crystal; system; functional; remark; result
bilayer GaSe (parallel, AbbA BccB → AbbA CaaC sliding); at 4 GPa vertical pressure, sites listed from the bottom up, capitals for anions; optB86b-vdW; "not checked against measurements; sensitive to the choice of valence shells"; "sliding barrier ΔE 49.75 meV per unit cell; interlayer slip barrier per unit interface area 4.035 meV/Å^2; interlayer shear strength 925 MPa"
a bilayer of α-In2Se3-type In2S3 (fourfold side up) on α-In2Se3-type In2S3 (fourfold side down) sliding from AbBcA BaCcB to AbBcA CbAaC stacking; under a vertical pressure of 1 GPa, sites lettered from the bottom, anions in capitals; r2SCAN+rVV10; "not checked against measurements; a layer's own planes slip at some shifts, so it may keep its form only by symmetry; a change to the β form may be easier than sliding"; "sliding barrier ΔE 32.50 meV per unit cell; interlayer slip barrier per unit interface area 2.509 meV/Å^2"